Calculations on TaMnRh$_2$ (P4/mmm, no. 123) with TASK yield a total magnetic moment per atom of 0.91 μB/atom.